{"compound": "BaCaZnF6", "space_group": "Imma", "method": "r2SCAN meta-GGA", "band-gap shift per unit pressure [meV/GPa]": 32.4, "calculated hydrostatic deformation potential of the gap (dE_g/dlnV) [eV]": -2.37, "calculated direct-gap volume deformation potential a_V [eV]": -2.59, "bulk modulus of elasticity [GPa]": 73.0}
{"compound": "potassium europium double molybdate (KEuMo₂O₈)", "space_group": "P-1", "method": "r2SCAN meta-GGA", "band-gap shift per unit pressure [meV/GPa]": 44.3, "calculated hydrostatic deformation potential of the gap (dE_g/dlnV) [eV]": -2.26, "calculated direct-gap volume deformation potential a_V [eV]": -2.16, "volume dependence of the magnetic moment, ∂ln m/∂ln V": 0.07, "bulk modulus of elasticity [GPa]": 51.1}
{"compound": "iron titanium oxide Fe₇Ti₅O₁₈", "space_group": "P1", "method": "r2SCAN+U", "band-gap shift per unit pressure [meV/GPa]": -11.9, "calculated hydrostatic deformation potential of the gap (dE_g/dlnV) [eV]": 2.23, "calculated direct-gap volume deformation potential a_V [eV]": 2.28, "volume dependence of the magnetic moment, ∂ln m/∂ln V": 0.05, "bulk modulus of elasticity [GPa]": 187}
{"compound": "CaLi₂SiS₄", "space_group": "I-42m", "method": "r2SCAN meta-GGA", "band-gap shift per unit pressure [meV/GPa]": -11.4, "calculated hydrostatic deformation potential of the gap (dE_g/dlnV) [eV]": 0.54, "calculated direct-gap volume deformation potential a_V [eV]": 0.54, "bulk modulus of elasticity [GPa]": 47.7}
{"compound": "C10H8N14Zn", "space_group": "P-1", "method": "r2SCAN+rVV10", "band-gap shift per unit pressure [meV/GPa]": 20.3, "calculated hydrostatic deformation potential of the gap (dE_g/dlnV) [eV]": -0.31, "bulk modulus of elasticity [GPa]": 15.4}
{"compound": "CuNa₅O₂Se", "space_group": "P4/mmm", "method": "r2SCAN meta-GGA", "band-gap shift per unit pressure [meV/GPa]": 63.1, "calculated hydrostatic deformation potential of the gap (dE_g/dlnV) [eV]": -2.47, "calculated direct-gap volume deformation potential a_V [eV]": -2.85, "bulk modulus of elasticity [GPa]": 39.1}
{"compound": "ZnMn3O7", "space_group": "R-3", "method": "r2SCAN+U", "band-gap shift per unit pressure [meV/GPa]": 19.3, "calculated hydrostatic deformation potential of the gap (dE_g/dlnV) [eV]": -1.90, "calculated direct-gap volume deformation potential a_V [eV]": -2.52, "volume dependence of the magnetic moment, ∂ln m/∂ln V": 0.25, "bulk modulus of elasticity [GPa]": 98.5}
{"compound": "calcium hexafluoroplatinate (CaPtF₆)", "space_group": "R-3", "method": "r2SCAN meta-GGA", "band-gap shift per unit pressure [meV/GPa]": -3.0, "calculated hydrostatic deformation potential of the gap (dE_g/dlnV) [eV]": 0.05, "calculated direct-gap volume deformation potential a_V [eV]": -0.40, "bulk modulus of elasticity [GPa]": 16.3}